bimolecular gas-phase exchange In(C2H5)F2 + Zn(C2H5)2 → In(C2H5)2F + Zn(C2H5)F
functional: transition-state theory with Eckart tunneling on PBE0-D3(BJ)//ωB97X-D3(BJ)
remark: not checked against measurements; overstated, as the saddle lies below the reactants; the pair may be trapped as a complex
log10 of the bimolecular rate constant in cm³/(molecule·s) at 100 °C (high-pressure limit): -10.6
log10 of the bimolecular rate constant in cm³/(molecule·s) at 200 °C (high-pressure limit): -11.8
log10 of the bimolecular rate constant in cm³/(molecule·s) at 300 °C (high-pressure limit): -12.5
log10 of the bimolecular rate constant in cm³/(molecule·s) at 400 °C (high-pressure limit): -13.0

gas-phase reaction of IrF6 with CH3C(O)OH to form Ir(CH3C(O)O)F5 by proton transfer and HF elimination
functional: transition-state theory with Eckart tunneling on PBE0-D3(BJ)//ωB97X-D3(BJ)
remark: the same calculation in ωB97M-V missed its lab check on rates; strong spin-orbit coupling is left out
log10 of the bimolecular rate constant in cm³/(molecule·s) at 100 °C (high-pressure limit): -31.8
log10 of the bimolecular rate constant in cm³/(molecule·s) at 200 °C (high-pressure limit): -27.7
log10 of the bimolecular rate constant in cm³/(molecule·s) at 300 °C (high-pressure limit): -25.0
log10 of the bimolecular rate constant in cm³/(molecule·s) at 400 °C (high-pressure limit): -23.1

homogeneous gas-phase protolytic reaction between RuF5 and HBr producing RuBrF4 and HF
functional: transition-state theory with Eckart tunneling on r2SCAN-D4//ωB97X-D3(BJ)
remark: the same calculation in ωB97M-V missed its lab check on rates; in ωB97M-V at 300 °C it's limited by collisions, so only an upper bound; overstated, as the saddle lies below the reactants
log10 of the bimolecular rate constant in cm³/(molecule·s) at 100 °C (high-pressure limit): -9.5
log10 of the bimolecular rate constant in cm³/(molecule·s) at 200 °C (high-pressure limit): -9.5
log10 of the bimolecular rate constant in cm³/(molecule·s) at 300 °C (high-pressure limit): -9.4
log10 of the bimolecular rate constant in cm³/(molecule·s) at 400 °C (high-pressure limit): -9.4

the gas-phase protolysis Ru(MeCp)2 + CH3OH → Ru(CH3O)(MeCp) + MeCpH, MeCpH: 1-methylcyclopentadiene
functional: transition-state theory with Eckart tunneling on r2SCAN-D4//ωB97X-D3(BJ)
remark: the same calculation in ωB97M-V missed its lab check on rates
log10 of the bimolecular rate constant in cm³/(molecule·s) at 100 °C (high-pressure limit): -40.0
log10 of the bimolecular rate constant in cm³/(molecule·s) at 200 °C (high-pressure limit): -33.1
log10 of the bimolecular rate constant in cm³/(molecule·s) at 300 °C (high-pressure limit): -29.0
log10 of the bimolecular rate constant in cm³/(molecule·s) at 400 °C (high-pressure limit): -26.5

gas-phase insertion MoH2(EtCp)2 + SiH2 → MoH(EtCp)2(SiH3)
functional: transition-state theory with Eckart tunneling on r2SCAN-D4//ωB97X-D3(BJ)
remark: the same calculation in ωB97M-V missed its lab check on rates; in ωB97M-V at 300 °C it's limited by collisions, so only an upper bound; overstated, as the saddle lies below the reactants; may be far slower at low pressure
log10 of the bimolecular rate constant in cm³/(molecule·s) at 100 °C (high-pressure limit): -9.4
log10 of the bimolecular rate constant in cm³/(molecule·s) at 200 °C (high-pressure limit): -9.3
log10 of the bimolecular rate constant in cm³/(molecule·s) at 300 °C (high-pressure limit): -9.3
log10 of the bimolecular rate constant in cm³/(molecule·s) at 400 °C (high-pressure limit): -9.2

the gas-phase protolysis SiH3Br + H2 → SiH4 + HBr
functional: transition-state theory with Eckart tunneling on PBE0-D3(BJ)//ωB97X-D3(BJ)
remark: the same calculation in ωB97M-V missed its lab check on rates
log10 of the bimolecular rate constant in cm³/(molecule·s) at 100 °C (high-pressure limit): -40.3
log10 of the bimolecular rate constant in cm³/(molecule·s) at 200 °C (high-pressure limit): -34.2
log10 of the bimolecular rate constant in cm³/(molecule·s) at 300 °C (high-pressure limit): -30.2
log10 of the bimolecular rate constant in cm³/(molecule·s) at 400 °C (high-pressure limit): -27.3

the gas-phase silylation Ni(acac)2 + SiH2Cl2 → Ni(SiHCl2)(acac) + Hacac, Hacac: acetylacetone (enol), acac: acetylacetonate
functional: transition-state theory with Eckart tunneling on r2SCAN-D4//ωB97X-D3(BJ)
remark: not checked against measurements; a ground state's spin is unsure; needs a change of spin, so may be far slower
log10 k (k in cm³ molecule⁻¹ s⁻¹, 100 °C, triplet path, high-pressure limit): -28.9
log10 k (k in cm³ molecule⁻¹ s⁻¹, 200 °C, triplet path, high-pressure limit): -26.1
log10 k (k in cm³ molecule⁻¹ s⁻¹, 300 °C, triplet path, high-pressure limit): -24.2
log10 k (k in cm³ molecule⁻¹ s⁻¹, 400 °C, triplet path, high-pressure limit): -22.8

bimolecular gas-phase exchange NbF5 + SiCl(CH3)3 → NbClF4 + SiF(CH3)3
functional: transition-state theory with Eckart tunneling on PBE0-D3(BJ)//ωB97X-D3(BJ)
remark: not checked against measurements
log10 of the bimolecular rate constant in cm³/(molecule·s) at 100 °C (high-pressure limit): -21.7
log10 of the bimolecular rate constant in cm³/(molecule·s) at 200 °C (high-pressure limit): -20.2
log10 of the bimolecular rate constant in cm³/(molecule·s) at 300 °C (high-pressure limit): -19.2
log10 of the bimolecular rate constant in cm³/(molecule·s) at 400 °C (high-pressure limit): -18.5

gas-phase oxidative addition WCp2 + PH3 → WH(PH2)Cp2
functional: transition-state theory with Eckart tunneling on r2SCAN-D4//ωB97X-D3(BJ)
remark: the same calculation in ωB97M-V missed its lab check on rates; needs a change of spin, so may be far slower; may be far slower at low pressure; a path in another spin may be far faster; strong spin-orbit coupling is left out
log10 k (k in cm³ molecule⁻¹ s⁻¹, 100 °C, triplet path, high-pressure limit): -24.7
log10 k (k in cm³ molecule⁻¹ s⁻¹, 200 °C, triplet path, high-pressure limit): -22.2
log10 k (k in cm³ molecule⁻¹ s⁻¹, 300 °C, triplet path, high-pressure limit): -20.5
log10 k (k in cm³ molecule⁻¹ s⁻¹, 400 °C, triplet path, high-pressure limit): -19.2

gas-phase protolysis Ru(acac)3 + HI → Ru(acac)2I + Hacac, Hacac: acetylacetone (enol), acac: acetylacetonate
functional: transition-state theory with Eckart tunneling on r2SCAN-D4//ωB97X-D3(BJ)
remark: the same calculation in ωB97M-V missed its lab check on rates
log10 of the bimolecular rate constant in cm³/(molecule·s) at 100 °C (high-pressure limit): -22.5
log10 of the bimolecular rate constant in cm³/(molecule·s) at 200 °C (high-pressure limit): -20.8
log10 of the bimolecular rate constant in cm³/(molecule·s) at 300 °C (high-pressure limit): -19.6
log10 of the bimolecular rate constant in cm³/(molecule·s) at 400 °C (high-pressure limit): -18.8

gas-phase ligand exchange Ta((CH3)3CN)(N(CH3)2)3 + BCl3 → Ta((CH3)3CN)(N(CH3)2)2Cl + BCl2N(CH3)2
functional: transition-state theory with Eckart tunneling on r2SCAN-D4//ωB97X-D3(BJ)
remark: not checked against measurements; in ωB97M-V at 300 °C it's limited by collisions, so only an upper bound; overstated, as the saddle lies below the reactants
log10 of the bimolecular rate constant in cm³/(molecule·s) at 100 °C (high-pressure limit): -9.6
log10 of the bimolecular rate constant in cm³/(molecule·s) at 200 °C (high-pressure limit): -9.6
log10 of the bimolecular rate constant in cm³/(molecule·s) at 300 °C (high-pressure limit): -9.5
log10 of the bimolecular rate constant in cm³/(molecule·s) at 400 °C (high-pressure limit): -9.5

homogeneous gas-phase protolytic reaction between AlH(CH3)2 and PH3 producing Al(CH3)2(PH2) and H2
functional: transition-state theory with Eckart tunneling on r2SCAN-D4//ωB97X-D3(BJ)
remark: the same calculation in ωB97M-V missed its lab check on rates
log10 of the bimolecular rate constant in cm³/(molecule·s) at 100 °C (high-pressure limit): -18.5
log10 of the bimolecular rate constant in cm³/(molecule·s) at 200 °C (high-pressure limit): -17.5
log10 of the bimolecular rate constant in cm³/(molecule·s) at 300 °C (high-pressure limit): -16.8
log10 of the bimolecular rate constant in cm³/(molecule·s) at 400 °C (high-pressure limit): -16.2

gas-phase oxygen transfer NbCp(CO)3 + N2O → NbOCp(CO)3 + N2
functional: transition-state theory with Eckart tunneling on ωB97M-V//ωB97X-D3(BJ)
remark: this method missed its lab check on rates; overstated, as the saddle lies below the reactants; a far lower saddle may exist
log10 of the bimolecular rate constant in cm³/(molecule·s) at 100 °C (high-pressure limit): -9.4
log10 of the bimolecular rate constant in cm³/(molecule·s) at 200 °C (high-pressure limit): -9.5
log10 of the bimolecular rate constant in cm³/(molecule·s) at 300 °C (high-pressure limit): -9.7
log10 of the bimolecular rate constant in cm³/(molecule·s) at 400 °C (high-pressure limit): -10.0

the gas-phase protolysis SiH(CH3)3 + CH3CH2OH → SiH(CH3)2(OCH2CH3) + CH4
functional: transition-state theory with Eckart tunneling on r2SCAN-D4//ωB97X-D3(BJ)
remark: the same calculation in ωB97M-V missed its lab check on rates
log10 of the bimolecular rate constant in cm³/(molecule·s) at 100 °C (high-pressure limit): -36.8
log10 of the bimolecular rate constant in cm³/(molecule·s) at 200 °C (high-pressure limit): -32.2
log10 of the bimolecular rate constant in cm³/(molecule·s) at 300 °C (high-pressure limit): -29.1
log10 of the bimolecular rate constant in cm³/(molecule·s) at 400 °C (high-pressure limit): -27.0

homogeneous gas-phase protolytic reaction between WOF3I and HI producing WOF2I2 and HF
functional: transition-state theory with Eckart tunneling on ωB97M-V//ωB97X-D3(BJ)
remark: this method missed its lab check on rates
log10 of the bimolecular rate constant in cm³/(molecule·s) at 100 °C (high-pressure limit): -21.9
log10 of the bimolecular rate constant in cm³/(molecule·s) at 200 °C (high-pressure limit): -20.2
log10 of the bimolecular rate constant in cm³/(molecule·s) at 300 °C (high-pressure limit): -19.1
log10 of the bimolecular rate constant in cm³/(molecule·s) at 400 °C (high-pressure limit): -18.3

gas-phase reaction of Ir(CH2CHCH2)(CO)3 with N2H4 giving the oxidative-addition product Ir(CH2CHCH2)(NH2)2(CO)3
functional: transition-state theory with Eckart tunneling on PW6B95-D3(BJ)//ωB97X-D3(BJ)
remark: the same calculation in ωB97M-V missed its lab check on rates; may be far slower at low pressure
log10 of the bimolecular rate constant in cm³/(molecule·s) at 100 °C (high-pressure limit): -45.6
log10 of the bimolecular rate constant in cm³/(molecule·s) at 200 °C (high-pressure limit): -38.6
log10 of the bimolecular rate constant in cm³/(molecule·s) at 300 °C (high-pressure limit): -34.0
log10 of the bimolecular rate constant in cm³/(molecule·s) at 400 °C (high-pressure limit): -30.8